DFT results

ωB97X-D3(BJ) run on product complex of the gas-phase ligand exchange ReCl5 + SiH3N(CH3)2 → Re(N(CH3)2)Cl4 + SiH3Cl, spin multiplicity 3 finished: Re–Cl distance (bond broken in the reaction) = 4.15 Å, MBO of the Re–Cl bond that breaks in the reaction = 0.00, Si–N distance (bond broken in the reaction) = 4.65 Å, MBO of the Si–N bond that breaks in the reaction = 0.00, d(Re–N) for the bond formed by the reaction = 1.83 Å, Mayer bond order of the Re–N bond formed in the reaction = 1.46